We ran HSE06 hybrid DFT on mullite-type Bi₂Al₄O₉ and found that its static dielectric constant is 12.4.

When Cu₃ScS₃ (#148) is calculated with HSE06 hybrid DFT, the static dielectric constant is 17.0.

We ran r2SCAN+rVV10 on Ca₂AlF₇ (#62) and found that its static dielectric constant is 6.5.

When Ca₃Mg₅Si₈O₂₄ (#1) is calculated with HSE06 hybrid DFT, the static dielectric constant is 7.8.

We ran r2SCAN meta-GGA on KNbO(P₂O₇) (#14) and found that its static dielectric constant is 8.2.

When AgAlGeO₄ (#161) is calculated with r2SCAN meta-GGA, the static dielectric constant is 4.3.

When davemaoite (CaSiO₃) (#221) is calculated with r2SCAN0, the static dielectric constant is 17.8. Experimentally, CaSiO3 (pseudo-wollastonite (α)) has a static permittivity of 6.82 (ceramic, microwave frequency).

We ran r2SCAN+U on alpha-V2O5 (Pmmn) and found that its static dielectric constant is 16.0. In the lab, it shows a static permittivity of 13.8.

We ran r2SCAN+U, with HSE06's ε∞ on AlVO₃ (#148) and found that its static dielectric constant is 15.9.

When K₂HfF₆ (#15) is calculated with r2SCAN0, the static dielectric constant is 7.4.

We ran r2SCANh on Hf₂TiO₆ (#60) and found that its static dielectric constant is 28.6.

We ran HSE06 hybrid DFT on LiAlMo₂O₈ (#2) and found that its static dielectric constant is 8.9.

When Sn₃WO₆ (#15) is calculated with r2SCAN meta-GGA, the static dielectric constant is 28.8.

When CaLu₂O₄ (#63) is calculated with PBE0, the static dielectric constant is 20.4.

When ZnNiFe₄O₈ (#216) is calculated with r2SCAN+U, with HSE06's ε∞, the static dielectric constant is 15.5. In the lab, Ni0.5Zn0.5Fe2O4 (alloy, Fd-3m) shows a static permittivity of 10.6 (ceramic, microwave frequency).

We ran HSE06 hybrid DFT on Li2Ti4O9 (P-3c1) and found that its static dielectric constant is 31.4.

We ran r2SCANh on Mg₂Si₂AsP₃ (#5) and found that its static dielectric constant is 9.9.

We ran r2SCAN meta-GGA on Zn₃BeS₄ (#121) and found that its static dielectric constant is 8.3.

We ran r2SCAN meta-GGA on MgSc₂S₄ thiospinel and found that its static dielectric constant is 13.9.

When BiScO₃ (#161) is calculated with r2SCAN meta-GGA, the static dielectric constant is 35.1.

We ran r2SCAN+U, with HSE06's ε∞ on pyrochlore Lu₂V₂O₇ and found that its static dielectric constant is 150.9.

When AlVO4 (P-1) is calculated with r2SCAN+U, the static dielectric constant is 8.7.

We ran r2SCAN, with HSE06's ε∞ on monoclinic Gd₂SiO₅ and found that its static dielectric constant is 14.4.

We ran HSE06 hybrid DFT on CaGeTe₂ (#166) and found that its static dielectric constant is 80.2.